Simulation summary

## gas-phase ion-pair formation e⁻ + GeMe3(OCH2CF3) → GeMe2(OCH2CF3)⁺ + CH3⁻ + e⁻
B2GP-PLYP-D3(BJ)//ωB97X-D3(BJ) results
remark: not checked against measurements
0 K thermochemical threshold energy: 9.86 eV

## dissociative electron attachment to gas-phase AlH2(OH2) giving AlH(OH2)⁻ (a weakly bound complex of fragments) + H
PBE0-D3(BJ)//ωB97X-D3(BJ) results
remark: not checked against measurements
0 K thermochemical threshold energy: 1.95 eV

## the gas-phase dissociative ionization e⁻ + AlMe2(CH2tBu) → AlMe2⁺ + CH2tBu + 2 e⁻
PBE0-D3(BJ)//ωB97X-D3(BJ) results
remark: not checked against measurements
0 K thermochemical threshold energy: 9.41 eV

## gas-phase reaction e + CBr3 → CBr2 + Br⁺ + 2e
r2SCAN-D4//ωB97X-D3(BJ) results
remark: not checked against measurements
0 K thermochemical threshold energy: 14.29 eV

## electron-impact cracking of Ti(SH)2 gas to Ti(SH)⁺ + SH + 2e⁻
PBE0-D3(BJ)//ωB97X-D3(BJ) results
remark: not checked against measurements
0 K thermochemical threshold energy: 10.40 eV

## the gas-phase dissociative ionization e⁻ + SnCl4(OH2) → SnCl3(OH2)⁺ + Cl + 2 e⁻
PBE0-D3(BJ)//ωB97X-D3(BJ) results
remark: not checked against measurements
0 K thermochemical threshold energy: 10.79 eV

## CBr3⁺ + H + 2e⁻ channel in electron ionization of gaseous CHBr3
ωB97M-V//ωB97X-D3(BJ) results
0 K thermochemical threshold energy: 11.76 eV

## gas-phase dissociative ionization e⁻ + LaCl3(SMe2) → LaCl2(SMe2) + Cl⁺ + 2 e⁻
PBE0-D3(BJ)//ωB97X-D3(BJ) results
remark: not checked against measurements
0 K thermochemical threshold energy: 18.49 eV

## SiCl2(OSiH3)⁺ + Cl + 2e⁻ channel in electron ionization of gaseous SiCl3(OSiH3)
B2GP-PLYP-D3(BJ)//ωB97X-D3(BJ) results
remark: not checked against measurements
0 K thermochemical threshold energy: 11.98 eV

## gas-phase reaction e + SiHClBr → SiHCl + Br⁺ + 2e
B2GP-PLYP-D3(BJ)//ωB97X-D3(BJ) results
remark: not checked against measurements
0 K thermochemical threshold energy: 14.36 eV

## gas-phase dissociative electron attachment e⁻ + MeNHNH2 → NHMe⁻ + NH2, parent molecule: methylhydrazine
PBE0-D3(BJ)//ωB97X-D3(BJ) results
remark: not checked against measurements
0 K thermochemical threshold energy: 2.35 eV

## the gas-phase dissociative ionization e⁻ + VCl3(SMe) → VCl2(SMe) + Cl⁺ + 2 e⁻
ωB97M-V//ωB97X-D3(BJ) results
remark: not checked against measurements
0 K thermochemical threshold energy: 16.12 eV

## gas-phase dissociative electron attachment e⁻ + SiH2(SMe) → SiH2⁻ + SMe
PBE0-D3(BJ)//ωB97X-D3(BJ) results
remark: not checked against measurements
0 K thermochemical threshold energy: 1.67 eV

## gas-phase reaction e + PF2Br → PF2 + Br⁺ + 2e
B2GP-PLYP-D3(BJ)//ωB97X-D3(BJ) results
remark: not checked against measurements
0 K thermochemical threshold energy: 14.56 eV

## gas-phase reaction e + SiF2ClBr → SiF2Br + Cl⁺ + 2e
r2SCAN-D4//ωB97X-D3(BJ) results
remark: not checked against measurements
0 K thermochemical threshold energy: 17.77 eV

## gas-phase dissociative electron attachment e⁻ + SiH2=NH → SiH2⁻ + NH, parent molecule: silanimine
ωB97M-V//ωB97X-D3(BJ) results
remark: not checked against measurements
0 K thermochemical threshold energy: 3.59 eV

## gas-phase dissociative ionization e⁻ + LaHEt2 → LaEt2⁺ + H + 2 e⁻
ωB97M-V//ωB97X-D3(BJ) results
remark: not checked against measurements
0 K thermochemical threshold energy: 7.66 eV

## ionizing electron–NiBr(NH2) collision producing NiBr + NH2⁺ + 2e in the gas phase
ωB97M-V//ωB97X-D3(BJ) results
remark: not checked against measurements
0 K thermochemical threshold energy: 14.05 eV

## reaction CH2FCHF2(g) + e⁻ → CH2FCHF⁺(g) + F⁻(g) + e⁻, parent molecule: 1,1,2-trifluoroethane
CCSD(T)//ωB97X-D3(BJ) results
remark: not checked against measurements
0 K thermochemical threshold energy: 10.25 eV

## electron-impact ion-pair formation from gas-phase Co(C2H4) giving C2H4⁺ + Co⁻
r2SCAN-D4//ωB97X-D3(BJ) results
remark: not checked against measurements; a ground state's spin is unsure
0 K thermochemical threshold energy: 10.36 eV

## gas-phase dissociative electron attachment e⁻ + InMe2(NiPr2) → InMe2 + NiPr2⁻
ωB97M-V//ωB97X-D3(BJ) results
remark: not checked against measurements
0 K thermochemical threshold energy: 1.95 eV

## reaction AlH2(PH3)(g) + e⁻ → AlH(PH3)⁺(g) + H⁻(g) + e⁻
r2SCAN-D4//ωB97X-D3(BJ) results
remark: not checked against measurements
0 K thermochemical threshold energy: 8.72 eV

## gas-phase dissociative ionization e⁻ + SnMe(NH2) → SnMe + NH2⁺ + 2 e⁻
ωB97M-V//ωB97X-D3(BJ) results
remark: not checked against measurements
0 K thermochemical threshold energy: 14.34 eV

## Br-loss channel forming FeO⁻ in DEA to gaseous FeOBr
r2SCAN-D4//ωB97X-D3(BJ) results
remark: not checked against measurements
0 K thermochemical threshold energy: 2.10 eV